Simulation summary

scalar-relativistic MP2 run on neutral B atom interacting with a neutral As atom in vacuum, lowest electronic state found, head-on collision, by centre-of-mass energy (remark: not checked against measurements) finished: classical turning point at 1 eV = 1.400 Å, classical turning point at 3 eV = 1.334 Å, classical turning point at 10 eV = 1.193 Å, classical turning point at 30 eV = 0.994 Å, classical turning point at 100 eV = 0.735 Å, classical turning point at 300 eV = 0.531 Å
r2SCAN + spin-orbit coupling run on YPdSn [Pnma], r2SCAN structure, axes b < a < c finished: Sharvin conductance per unit area through the (001) plane = 0.312 ×10¹⁵ S/m², Sharvin conductance per unit area through the (100) plane = 0.372 ×10¹⁵ S/m², Sharvin conductance per unit area through the (010) plane = 0.465 ×10¹⁵ S/m², Sharvin conductance per unit area through the (110) plane = 0.437 ×10¹⁵ S/m², Sharvin conductance per unit area through the (101) plane = 0.357 ×10¹⁵ S/m², Sharvin conductance per unit area through the (011) plane = 0.436 ×10¹⁵ S/m²
ωB97M(2)//PBE0-D3(BJ) run on gas-phase reaction Zr(NCO)(NMe2)3 → Zr(NMe2)3 + NCO (remark: not checked against measurements) finished: ΔH_diss(298 K) of the bond = 532.6 kJ mol⁻¹
DFT (r2SCAN) run on indium(III) arsenide [F-43m], in tension along [111], other stresses relaxed finished: deformation energy ΔE at 1% strain in tension = 0.8 meV/atom, deformation energy ΔE at 2.5% strain in tension = 5.2 meV/atom, deformation energy ΔE at 5% strain in tension = 20.3 meV/atom, deformation energy ΔE at 7.5% strain in tension = 44.5 meV/atom, deformation energy ΔE at 10% strain in tension = 76.6 meV/atom, deformation energy ΔE at 12.5% strain in tension = 115.1 meV/atom
r2SCAN+rVV10 run on acetylacetone (enol) adsorbed on Si(100)-(2×1), with one F on each dimer atom, coverage 0.85 per nm², intact finished: surface deformation energy = 0.17 eV, molecular deformation energy on adsorption = 0.04 eV, adsorbate-slab interaction energy, excluding deformation energies = -1.00 eV, nonlocal correlation contribution to the adsorption energy (dispersion) = -0.44 eV
r2SCAN+rVV10 run on antipolar Pbca polymorph of Hf₀.₅Zr₀.₅O₂ containing 3.12% tantalum in its cation sublattice and 1.56% nitrogen in its anion sublattice, stress-free, one quasi-random Zr16Hf15TaO63N cell (remark: not checked against measurements) finished: smallest of the three pseudocubic lattice parameters = 5.009 Å, pseudocubic lattice parameter b_pc, with a_pc ≤ b_pc ≤ c_pc = 5.065 Å, pseudocubic long-axis length = 5.236 Å
DFT (r2SCAN) run on a Ge dangling bond (backed by three O) near the interface of GeO2 on Ge(001), 3.7 Å into the amorphous GeO2 from interface 2, total charge 0, reaction: Ge-H + H2O → Ge-OH + H2 (remark: one path at one site in one model; the products have a lower arrangement; not checked against measurements) finished: energy of the final configuration relative to an isolated uncharged passivated centre and one H₂O molecule in vacuum = 0.03 eV
harmonic transition-state theory on optB88-vdW//rev-vdW-DF2 run on reaction Ni(dmap)2* + O* → Ni(CH3N(CH2)CH2CH(CH3)O)(dmap)* + OH* on Ni(111), dmap: 1-dimethylamino-2-propoxide (remark: the same calculation in rev-vdW-DF2 missed its lab check on barriers) finished: log10 of the forward rate constant in s⁻¹ at 200 °C, per site at unit coverages = -1.2, log10 of the forward rate constant in s⁻¹ at 300 °C, per site at unit coverages = 1.3, log10 of the forward rate constant in s⁻¹ at 400 °C, per site at unit coverages = 3.0, log10 of the reverse rate constant in s⁻¹ at 300 °C, per site at unit coverages = 0.6
harmonic transition-state theory on RPBE//rev-vdW-DF2 run on O transfer from adsorbed CH₃O to the Ni/Si-terminated NiSi(010) surface (unit cell with b < a < c) to give CH₃* and O* finished: lg(k_fwd/s⁻¹) at 200 °C = 0.4, lg(k_fwd/s⁻¹) at 300 °C = 2.8, lg(k_fwd/s⁻¹) at 400 °C = 4.4, log10 of the reverse rate constant in s⁻¹ at 300 °C, per site at unit coverages = -7.1
scalar-relativistic PBE0 run on neutral K atom interacting with a neutral As atom in vacuum, lowest electronic state found, head-on collision, by centre-of-mass energy (remark: not checked against measurements) finished: classical turning point at 1 eV = 2.190 Å, classical turning point at 3 eV = 1.945 Å, classical turning point at 10 eV = 1.603 Å, classical turning point at 30 eV = 1.320 Å, classical turning point at 100 eV = 1.028 Å, classical turning point at 300 eV = 0.761 Å
HSE06-D3(BJ) on r2SCAN+rVV10 geometries run on one Br atom on free-standing monolayer 1H-WS2 with one S vacancy in the upper face (remark: r2SCAN+rVV10 missed the one such barrier measured; bonds of the sheet break open; the atom probably desorbs more easily than it passes; partly strain, at r2SCAN+rVV10's lattice constant) finished: barrier to pass through the sheet from where it lands (from above) = 8.70 eV, barrier to pass through the sheet from where it lands (from below) = 6.77 eV
r2SCAN ΔSCF on HSE06 geometries run on SiO₂ over Si₃N₄ (model #2), N atom (bonded to 3 Si at 1.71 to 1.73 Å; 1.7 Å from the defect's centre; 6.2 Å into the amorphous Si3N4 from the interface) at a Si dangling bond (backed by three N) (charge -1; 5.4 Å into the amorphous Si3N4 from the interface) in a stack (remark: atoms' shifts narrowly missed their lab check; one small model of the interface; the defect has rebonded away from its first site; not converged with the cell's size) finished: ΔE_B(N 1s) referenced to the average line position inside the a-Si₃N₄ layer without the defect = -0.61 eV
HSE06 on r2SCAN+rVV10 geometries run on O-doped layered hexagonal Al₀.₇₅Sc₀.₂₅N, held flat, with O on 12.5% of anion sites and 4.17% of cation sites vacant for compensation, stress-free, one quasi-random Al34Sc12N42O6 cell (remark: this method missed its lab check) finished: theoretical bandgap (counting any defect levels) = 3.43 eV
optB88-vdW//rev-vdW-DF2 run on CH₂CHCHCH₂* on Ir(111), 1.03 nm² cell finished: average binding energy per adsorbate at 1.0 per nm², with negative meaning bound = -2.30 eV, average binding energy per adsorbate at 1.9 per nm², with negative meaning bound = -2.21 eV, average binding energy per adsorbate at 2.9 per nm², with negative meaning bound = -2.14 eV, average binding energy per adsorbate at 3.9 per nm², with negative meaning bound = -1.81 eV
DFT (PBEsol) run on coherently strained Co on Pt(110) (remark: the same calculation in r2SCAN+rVV10 missed its lab check on wetting; a layer relaxed to another structure in this method) finished: ΔE_f (ML 2) per atom vs. unstrained bulk metal = 0.77 eV
B3LYP-D4/C-PCM run on the first transition state in the aqueous cleavage of the Si-F bond of Si(SiH3)3-F (a cluster model of silicon after a halogen's etch) by H3PO4, 3 further explicit waters, etchant at 1 mol/L, associative path; at this point: Si-O forms and H transfer finished: d(Si–F) for the bond to the leaving group = 1.707 Å, imaginary frequency (absolute value) = 443 cm⁻¹, r(Si–O, forming) = 2.488 Å, entering group–reaction centre–leaving group angle = 175 degrees
rev-vdW-DF2//r2SCAN+rVV10 run on clean (110) facet of Mo, reaction [C6H17N2Si]* + MoO2(acac)2 → acac* + [C6H17N2Si]MoO2(acac)* (MoO2(acac)2 = bis(acetylacetonato)dioxomolybdenum) at a full inhibitor layer of bis(dimethylamino)dimethylsilane (bound by SiMe2(NMe2)2 → SiC6H17N2* + ½ H2; 2.0 per nm²), 1.54 nm² cell (remark: not checked against measurements; from a constrained structure, not a true saddle; the adsorbed precursor is ionized, so this holds only at about one per cell) finished: activation barrier from the adsorbed state = 4.01 eV
r2SCAN+rVV10 run on tetragonal (P42/nmc) Hf₀.₅Zr₀.₅O₂:Mg with Mg at a cation-site fraction of 3.12% and compensating V_O at an O-site fraction of 1.56%, clamped to the polar phase's (111) plane at +1% biaxial strain, in its own lowest orientation, one quasi-random Zr16Hf15MgO63 cell (remark: the tetragonal cell is distorted, and is tetragonal only on average) finished: mean q_B(Mg) = 1.77 e, mean q_B(Hf) = 2.73 e, mean q_B(Zr) = 2.69 e, mean q_B(O) = -1.36 e
transition-state theory on optB88-vdW//r2SCAN+rVV10 run on clean (110) facet of W, tetrakis(ethylmethylamido)hafnium adsorbed on a full inhibitor layer of butanal (bound by butanal → C4H7O* + ½ H2; 4.0 per nm²), less one molecule per cell,, 1.48 nm² cell, gas at 10 Pa (remark: not checked against measurements; with estimated vibrations) finished: log10 θ_eq of the intact molecule at 250 °C, neglecting reactions = -4.4
rev-vdW-DF2 run on a-SiO₂ (4.1 OH/nm²), band of the antisymmetric Si-O stretch of O bonded to two Si (one mode per cell) at the reacting site after the step O-H* + SiMe3Cl → O-SiMe3* + HCl, 1.5 nm² cell (remark: not checked against measurements; one small patch, and a learned potential made the glass; the product may have lower forms) finished: integrated IR absorption intensity per cell, polarised along the surface normal = 240 km/mol
r2SCAN+rVV10 run on Si₃N₄(0001) (β phase, NH₂: 6.0 nm⁻², NH: 6.0 nm⁻²), Cl atom (in Cl4Mo; bonded to Mo; one of 4 alike) of the adsorbed product of the step N-H* + MoCl5 → N-MoCl4* + HCl, coverage 0.67 per nm² (remark: the product may have lower forms) finished: bond distance R(Cl–Mo) = 2.35 Å, vertical position with respect to the top non-H surface atom prior to adsorption = 2.2 Å
RPBE ΔSCF on r2SCAN+rVV10 geometries run on pristine RuAl(110), Ga atom (bonded to 3 C, and to 2 Ru and Al of the surface) of intact adsorbed GaMe3, coverage 1.00 per nm² (remark: its lab check passed, but had no case like this; its calibration, in a metal, may not carry over; at best metastable, as a reacted form is lower) finished: Ga 2p3/2 binding energy (referenced to the Fermi level, calibrated to one measured line) = 1116.16 eV
RPBE//r2SCAN+rVV10 run on NiF₂ surface with (110) orientation, reaction Ni* + 2 F* + Sn(acac)2(g) → Ni vacancy + NiF(acac)(g) + SnF(acac)(g) at a top Ni atom (originally bonded to 5 F), 1.20 nm² cell (remark: r2SCAN+rVV10 missed its lab check on which materials etch) finished: overall reaction energy, normalised to the number of atoms removed = 1.60 eV
DFT (r2SCAN) run on extra Sr atom in OSG (SiCOH) with a methyl group on every Si, charge +2, Fermi level at mid-gap, mean over cells' lowest sites (remark: not checked against measurements; the glass is a bond-switching model) finished: formation energy with μ_Sr = E(bulk Sr) = -0.87 eV, E_sol (ref. free Sr atom) = -2.70 eV
ωB97X-D3(BJ) run on gaseous MoCpBr⁻, doublet, anion of: bromo(cyclopentadienyl)molybdenum finished: Hirshfeld atomic charge of Mo = 0.07 e, q_Hirshfeld(Cp) = -0.63 e, Hirshfeld atomic charge of Br = -0.43 e, spin population (Hirshfeld) of the molybdenum atom = 0.85, total Hirshfeld spin population of the C5H5 fragment = 0.14, spin population (Hirshfeld) of the bromine atom = 0.00
ωB97M-V/SMD//B3LYP-D4 run on the third transition state in the aqueous cleavage of the Si-N bond of Si(NH2)(OH)2-NHSiH3 (a cluster model of silicon nitride) by HF2⁻, 3 further explicit waters, etchant at 1 mol/L, associative path; at this point: H transfer finished: Wiberg bond index (WBI) for the Si-N bond to the departing group = 0.44, intrinsic atomic orbital partial charge on the central silicon atom = 1.86 e, leaving-nitrogen IAO charge = -0.96 e
r2SCAN + Boltzmann transport with a constant mean free path run on YAu [Cmcm], r2SCAN structure, axes a < c < b (remark: this method missed its lab check; the mean Hall coefficient's sign depends on the scattering that is assumed; the bands' parts of the mean Hall coefficient nearly cancel, so unequal scattering could change even its sign) finished: normal Hall coefficient at 295 K (low field along a, negative for n-type conduction) = -2.47 ×10⁻¹⁰ m³/C, initial slope dρ_H/dB of the ordinary Hall resistivity for B ∥ b at 295 K (negative if electron-like) = 0.161 ×10⁻¹⁰ m³/C, low-field ordinary Hall coefficient R_H at 295 K for B ∥ c = 1.74 ×10⁻¹⁰ m³/C, 295 K ordinary Hall coeff. (low field, avg. over directions, − for electrons, + for holes) = -0.190 ×10⁻¹⁰ m³/C
r2SCAN+rVV10 run on wurtzite CoO(0001) with 5.7 bridging OH per nm² (a model of native cobalt oxide), reaction MoCl5 → MoCl4* + Cl* at a full inhibitor layer of acetylacetone (enol) (bound by Hacac + OH* → C5H7O2* + H2O; 2.8 per nm²), 1.40 nm² cell (remark: not checked against measurements; its electronic state is in doubt; other bonds change too) finished: reaction energy from the separated reactants to the adsorbed products = -3.17 eV
DFT (r2SCAN) run on anatase titania, Mg substitutional on Ti, in its lowest form at each charge (remark: not checked against measurements) finished: lowest principal value of the defect elastic dipole, q = -2, Fermi energy at the valence-band maximum (expansion positive) = 0.6 eV, intermediate principal value of the elastic dipole tensor (positive = expansive) for charge state -2, Fermi level at the VBM = 8.0 eV, largest principal value of the elastic dipole tensor in charge state -2 with the Fermi level at the VBM (positive for lattice expansion) = 8.0 eV
LAK on r2SCAN geometries run on amorphous InGaZnO4 (cooled at 3 K/ps), O atom (bonded to 2 In, 1 Ga and 1 Zn; 2.86 Å from the defect) at interstitial H (charge -1; as H on metal; nearest metals In at 1.9 Å, In at 2.0 Å, Ga at 2.7 Å, Ga at 2.8 Å and Zn at 3.0 Å) (remark: such values missed their lab check; a learned potential made the glass; usually not the lowest form at this charge) finished: ¹⁷O QCC (C_Q) = 1.73 MHz
CCSD(T)//PBE0-D3(BJ) run on gas-phase reaction Sr(NMe2)2 → Sr(NMe2) + NMe2 (remark: not checked against measurements) finished: ΔH_diss(298 K) of the bond = 251.2 kJ mol⁻¹
rev-vdW-DF2 run on Rh(EtCp) adsorbed on Rh(211) (remark: this method missed its lab check) finished: ΔE_f (vs. Rh(s), CH₄(g), H₂(g)) = 4.69 eV